{"formula": "Ge-doped polar orthorhombic ZrO₂ (Pca2₁) with Ge on 6.25% of cation sites", "case": "biaxially strained (-2%) (111) film, single Zr₃₀Ge₂O₆₄ SQS, coherent polarization reversal, O-crossing path through Pbcm (cation planes traversed)", "xc": "r2SCAN+rVV10", "remark": "not checked against measurements", "polarization switching barrier [meV per formula unit]": 115.3, "E_reversed − E_initial (dopants fixed in place) [meV per formula unit]": -11.6, "c-axis spontaneous polarization, half the polarization change on switching [μC/cm²]": 74.7, "P_s (⊥ film plane) [μC/cm²]": 44.8}
{"formula": "Ga₀.₇₅Sc₀.₂₅N (wurtzite), Lu content 4.17% of cation sites", "case": "σ = 0, Ga₃₄Sc₁₂Lu₂N₄₈ SQS (one configuration), homogeneous P reversal, wurtzite → h-BN-like → inverted wurtzite", "xc": "HSE06 on r2SCAN+rVV10 geometries", "remark": "not checked against measurements", "polarization switching barrier [meV per formula unit]": 249.0}
{"formula": "polar orthorhombic (Pca21) Hf0.5Zr0.5O2 with Sc on 12.5% of the cation sites and Ta on 12.5% of the cation sites", "case": "stress-free, one quasi-random Hf12Zr12Sc4Ta4O64 cell, lowest unconstrained path found for polarization reversal in 32 formula units", "xc": "r2SCAN+rVV10", "remark": "not checked against measurements; the saddle is unconfirmed", "polarization switching barrier [meV per formula unit]": 39.7}
{"formula": "polar orthorhombic (Pca21) Hf0.5Zr0.5O2 with Mg on 3.12% of the cation sites and compensating vacancies on 1.56% of the O sites", "case": "(111) film at +3% biaxial strain, one quasi-random Zr16Hf15MgO63 cell, uniform polarization reversal with the polar and spacer layers swapping roles", "xc": "PBEsol", "remark": "not checked against measurements; another path to the same state is lower", "polarization switching barrier [meV per formula unit]": 52.1}
{"formula": "charge-compensated Gd/Sc co-doped polar orthorhombic HfO₂ (Pca2_1) with Gd on 6.25% and Sc on 6.25% of cation sites and vacancies on 3.12% of O sites", "case": "stress-free, one Hf₂₈Gd₂Sc₂O₆₂ SQS, homogeneous ferroelectric reversal, oxygen shifting across the cation planes via the Pbcm phase", "xc": "r2SCAN+rVV10", "remark": "not checked against measurements", "polarization switching barrier [meV per formula unit]": 161.2, "E_reversed − E_initial (dopants fixed in place) [meV per formula unit]": -1.7, "c-axis spontaneous polarization, half the polarization change on switching [μC/cm²]": 69.3}
{"formula": "Ti-doped polar orthorhombic Hf₀.₅Zr₀.₅O₂ (Pca2₁) with Ti on 6.25% of cation sites", "case": "biaxially strained (+2%) (001) film, single Hf₁₅Zr₁₅Ti₂O₆₄ SQS, coherent polarization reversal, O-crossing path through Pbcm (cation planes traversed)", "xc": "r2SCAN", "remark": "not checked against measurements", "polarization switching barrier [meV per formula unit]": 176.7, "E_reversed − E_initial (dopants fixed in place) [meV per formula unit]": 0.5, "c-axis spontaneous polarization, half the polarization change on switching [μC/cm²]": 77.9}
{"formula": "wurtzite GaN co-doped with Mg (8.33% of cation sites) and Zr (8.33% of cation sites)", "case": "σ = 0, Ga₄₀Mg₄Zr₄N₄₈ SQS (one configuration), homogeneous P reversal, wurtzite → h-BN-like → inverted wurtzite", "xc": "r2SCAN+rVV10", "remark": "not checked against measurements", "polarization switching barrier [meV per formula unit]": 339.0, "E_reversed − E_initial (dopants fixed in place) [meV per formula unit]": 2.9, "c-axis spontaneous polarization, half the polarization change on switching [μC/cm²]": 125.9}
{"formula": "Zn₀.₆₇Mg₀.₃₃O (wurtzite), Be content 16.7% of cation sites", "case": "zero stress, one Zn₂₄Mg₁₆Be₈O₄₈ SQS supercell, best unconstrained minimum-energy path found for switching 48 f.u.", "xc": "HSE06 on r2SCAN+rVV10 geometries", "remark": "not checked against measurements", "polarization switching barrier [meV per formula unit]": 37.3}
{"formula": "polar orthorhombic (Pca21) Hf₀.₅Zr₀.₅O₂ with Nb on 6.25% of the cation sites and N on 3.12% of the anion sites", "case": "stress-free, one Hf₁₅Zr₁₅Nb₂O₆₂N₂ SQS, homogeneous ferroelectric reversal, oxygen shifting across the cation planes via the Pbcm phase", "xc": "r2SCAN+rVV10", "remark": "not checked against measurements", "polarization switching barrier [meV per formula unit]": 145.1, "E_reversed − E_initial (dopants fixed in place) [meV per formula unit]": 8.6, "c-axis spontaneous polarization, half the polarization change on switching [μC/cm²]": 67.0}
{"formula": "Ce-doped polar orthorhombic HfO₂ (Pca2₁) with Ce on 18.8% of cation sites", "case": "0 GPa, one Hf₂₆Ce₆O₆₄ quasirandom supercell, spatially uniform +P to −P switching, tetragonal pathway", "xc": "r2SCAN+rVV10", "remark": "not checked against measurements", "polarization switching barrier [meV per formula unit]": 40.7, "E_reversed − E_initial (dopants fixed in place) [meV per formula unit]": 1.1, "c-axis spontaneous polarization, half the polarization change on switching [μC/cm²]": 45.6}
{"formula": "oxygen-deficient, lanthanum-doped ZrO₂ in the polar Pca21 structure (compensating vacancies on 1.56% of O sites, dopants on 6.25% of cation sites and filling adjacent cation layers one by one along the c axis)", "case": "no applied stress, Zr₃₀La₂O₆₃ supercell, polarity inversion in 32 f.u. via the lowest-energy unconstrained route found", "xc": "LDA", "remark": "not checked against measurements", "polarization switching barrier [meV per formula unit]": 19.1}
{"formula": "polar orthorhombic (Pca21) HfO2", "case": "(101) film at +1% biaxial strain, lowest unconstrained path found for polarization reversal in 32 formula units", "xc": "HSE06 on r2SCAN+rVV10 geometries", "remark": "not checked against measurements", "polarization switching barrier [meV per formula unit]": 73.6}
{"formula": "polar orthorhombic (Pca21) HfO2 with Sr on 3.12% of the cation sites and compensating vacancies on 1.56% of the O sites", "case": "(111) film at -2% biaxial strain, one quasi-random Hf31SrO63 cell, uniform polarization reversal with the polar and spacer layers swapping roles", "xc": "r2SCAN+rVV10", "remark": "not checked against measurements", "polarization switching barrier [meV per formula unit]": 66.8, "E_reversed − E_initial (dopants fixed in place) [meV per formula unit]": 34.7, "c-axis spontaneous polarization, half the polarization change on switching [μC/cm²]": 52.7, "P_s (⊥ film plane) [μC/cm²]": 31.4}
{"formula": "Sc,Nb-codoped polar orthorhombic HfO₂ (Pca2₁) with 12.5% Sc and 12.5% Nb on the cation sites", "case": "stress-free, one Hf₂₄Sc₄Nb₄O₆₄ SQS, homogeneous ferroelectric reversal, oxygen shifting across the cation planes via the Pbcm phase", "xc": "r2SCAN", "remark": "not checked against measurements", "polarization switching barrier [meV per formula unit]": 159.0, "E_reversed − E_initial (dopants fixed in place) [meV per formula unit]": 1.5, "c-axis spontaneous polarization, half the polarization change on switching [μC/cm²]": 69.4}
{"formula": "wurtzite GaN co-doped with Mg (25% of cation sites) and Ti (25% of cation sites)", "case": "zero stress, one Ga₂₄Mg₁₂Ti₁₂N₄₈ SQS supercell, best unconstrained minimum-energy path found for switching 48 f.u.", "xc": "PBEsol", "remark": "not checked against measurements", "polarization switching barrier [meV per formula unit]": 78.0}
{"formula": "AlN (wurtzite), Cr content 25% of cation sites", "case": "zero stress, one Al₃₆Cr₁₂N₄₈ SQS supercell, best unconstrained minimum-energy path found for switching 48 f.u.", "xc": "HSE06 on r2SCAN+rVV10 geometries", "remark": "not checked against measurements; a structure has almost no gap, so the k-mesh may be too coarse; an electronic state is unsure", "polarization switching barrier [meV per formula unit]": 74.9}
{"formula": "Sc-doped polar orthorhombic ZrO₂ (Pca2₁) with Sc on 6.25% of cation sites and charge-compensating vacancies on 1.56% of O sites", "case": "(111) film, 0% biaxial strain, Zr₃₀Sc₂O₆₃ SQS cell, homogeneous polarization switching with polar and spacer layers interchanged", "xc": "LDA", "remark": "not checked against measurements", "polarization switching barrier [meV per formula unit]": 33.0, "E_reversed − E_initial (dopants fixed in place) [meV per formula unit]": 14.2, "c-axis spontaneous polarization, half the polarization change on switching [μC/cm²]": 51.9}
{"formula": "charge-compensated Gd/Ti co-doped polar orthorhombic HfO₂ (Pca2_1) with Gd on 12.5% and Ti on 6.25% of cation sites and vacancies on 3.12% of O sites", "case": "zero stress, one Hf₂₆Gd₄Ti₂O₆₂ SQS supercell, best unconstrained minimum-energy path found for switching 32 f.u.", "xc": "LDA", "remark": "not checked against measurements; the polar phase is strongly distorted", "polarization switching barrier [meV per formula unit]": 57.9}
{"formula": "Al₀.₇₅Sc₀.₂₅N (wurtzite), In content 16.7% of cation sites", "case": "zero stress, one Al₂₈Sc₁₂In₈N₄₈ SQS supercell, best unconstrained minimum-energy path found for switching 48 f.u.", "xc": "PBEsol", "remark": "not checked against measurements", "polarization switching barrier [meV per formula unit]": 72.9}
{"formula": "wurtzite GaN co-doped with Zn (8.33% of cation sites) and Nb (4.17% of cation sites)", "case": "σ = 0, Ga₄₂Zn₄Nb₂N₄₈ SQS (one configuration), homogeneous P reversal, wurtzite → h-BN-like → inverted wurtzite", "xc": "PBEsol", "remark": "not checked against measurements", "polarization switching barrier [meV per formula unit]": 391.8, "E_reversed − E_initial (dopants fixed in place) [meV per formula unit]": 2.4, "c-axis spontaneous polarization, half the polarization change on switching [μC/cm²]": 131.8}
{"formula": "polar orthorhombic (Pca21) Hf0.5Zr0.5O2 with Ca on 3.12% of the cation sites and compensating vacancies on 1.56% of the O sites", "case": "(111) film at -3% biaxial strain, one quasi-random Zr16Hf15CaO63 cell, uniform polarization reversal with oxygen crossing the cation planes, through Pbcm", "xc": "PBEsol", "remark": "not checked against measurements", "polarization switching barrier [meV per formula unit]": 126.5, "E_reversed − E_initial (dopants fixed in place) [meV per formula unit]": 2.3, "c-axis spontaneous polarization, half the polarization change on switching [μC/cm²]": 64.7}
{"formula": "Dy-doped polar orthorhombic Hf₀.₅Zr₀.₅O₂ (Pca2₁) with Dy on 6.25% of cation sites and charge-compensating vacancies on 1.56% of O sites", "case": "unstressed, a single quasi-random Hf₁₅Zr₁₅Dy₂O₆₃ supercell, uniform P reversal in which polar and spacer layers trade places", "xc": "r2SCAN", "remark": "not checked against measurements", "polarization switching barrier [meV per formula unit]": 48.0, "E_reversed − E_initial (dopants fixed in place) [meV per formula unit]": 16.2, "c-axis spontaneous polarization, half the polarization change on switching [μC/cm²]": 46.6}
{"formula": "ZnO (wurtzite), Mg content 4.17% of cation sites", "case": "zero stress, one Zn₄₆Mg₂O₄₈ SQS supercell, best unconstrained minimum-energy path found for switching 48 f.u.", "xc": "HSE06 on r2SCAN+rVV10 geometries", "remark": "not checked against measurements", "polarization switching barrier [meV per formula unit]": 52.4}
{"formula": "Mo-doped polar orthorhombic (Pca2_1) HfO₂ with Mo on 6.25% of the cation sites and compensating vacancies on 3.12% of the cation sites", "case": "0 GPa, one Hf₂₉Mo₂O₆₄ quasirandom supercell, spatially uniform +P to −P switching, tetragonal pathway", "xc": "HSE06 on r2SCAN+rVV10 geometries", "remark": "not checked against measurements; the tetragonal structure is distorted", "polarization switching barrier [meV per formula unit]": 48.3}